Calculated properties

compound	space group	system	method	result
aluminum orthoborate (AlBO3)	Cc, no. 9	-	r2SCAN	crystal density 2.50 g/cm³; decomposition energy ΔEd (compound minus competing phases) 131 meV per atom; E_coh 6.49 eV per atom
TcScGe2	Immm, no. 71	-	r2SCAN	incompressibility 149 GPa
Nd2TcN3	Immm	-	r2SCAN	enthalpy of formation -1.18 eV per atom
Ni8Si(301) surface	I4/mmm, no. 139	-	r2SCAN	vacuum work function 4.98 eV
Ge15VTe8Se8	P1, no. 1	-	HSE06	calculated energy gap 0.89 eV
TlPO4	Cmcm	-	HSE06	calculated energy gap 2.54 eV
VBa2O4	I4/mmm, no. 139	-	r²SCAN+U	atomic volume 15.2 Å³/atom
Cu5Ge2(191) surface	Cmcm, no. 63	-	r2SCAN	vacuum work function 4.54 eV
VCl3·6H2O	P2_1/c, no. 14	-	r²SCAN+rVV10	crystal density 1.92 g/cm³; decomposition energy ΔEd (compound minus competing phases) -30 meV per atom; E_coh 3.68 eV per atom
perovskite-type Rh3CeB	-	-	r2SCAN	enthalpy of formation -0.80 eV per atom
triclinic zinc molybdate	-	Ga(i) defect	the study of a defect (r²SCAN, against HSE06's band edges)	mid-gap defect formation energy in the most favourable chemical-potential limit 1.92 eV; ΔEf of the interstitial (EF at mid-gap, μ of the pure element) -0.26 eV
MgBaO2(10-10) surface	P3_121, no. 152	different surface termination	r2SCAN	γ_surf 1.12 J/m2
lithium zirconium nitride (Li2ZrN2)	P-3m1, no. 164	(0001) facet	r2SCAN	γ_surf 0.54 J/m2
GaSc3O6	Ia-3, no. 206	-	r²SCAN+rVV10	crystal density 4.41 g/cm³; decomposition energy ΔEd (compound minus competing phases) 46 meV per atom; E_coh 6.71 eV per atom
RbNi5Sb3	Cmcm	-	r2SCAN	modulus of rigidity 33 GPa; elastic modulus (E) 88 GPa
AgUF6	P42/mcm	-	r2SCAN	modulus of rigidity 5 GPa; elastic modulus (E) 15 GPa
AgPdCa2	P4/mmm, no. 123	-	r2SCAN	calculated energy gap 0.00 eV
silver bismuth tetraiodide (AgBiI4)	Imma, no. 74	-	r2SCAN	absolute CBM offset between spin channels 0.00 eV; vertical energy gap from the conduction band edge to the next band up 0.52 eV; minimum energy spacing between the highest and second-highest valence bands near the band edge 0.00 eV; minimum eigenvalue of the hole effective-mass tensor 0.53 mₑ; hole effective mass in the heaviest direction 15.67 mₑ; magnitude of the exchange splitting of the valence band edge 0.00 eV
In2Y4O	I4/mmm, no. 139	-	r2SCAN	incompressibility 71 GPa
GaIn5Lu6O18	Cm, no. 8	-	r²SCANh	calculated direct band gap 3.42 eV; crystal density 8.34 g/cm³; decomposition energy ΔEd (compound minus competing phases) 28 meV per atom
CaSHBr	P6_3mc, no. 186	-	HSE06	calculated direct band gap 5.34 eV
Ru3V2Si	Cmmm, no. 65	-	r2SCAN	crystal density 9.20 g/cm³; decomposition energy ΔEd (compound minus competing phases) 23 meV per atom; E_coh 6.00 eV per atom; DOS(EF) 0.53 per eV per atom
MoW3	Fm-3m, no. 225	-	r2SCAN	atomic volume 15.8 Å³/atom
SiTe3	Pnma	-	r2SCAN	atomic volume 35.5 Å³/atom